Calculated properties

- SiHCH₃ adsorbate on Ru(0001): optB88-vdW//rev-vdW-DF2 (remark: the same calculation in rev-vdW-DF2 missed its lab check; a bond is so stretched that an adsorbate may be little more than its pieces) formation energy (against CH4(g), SiH4(g) and H2(g)) -1.89 eV
- CH₃CH(CH₃)O adsorbate on Mo(110): RPBE//rev-vdW-DF2 (remark: the same calculation in rev-vdW-DF2 missed its lab check) formation energy (against CH4(g), H2O(g) and H2(g)) 1.69 eV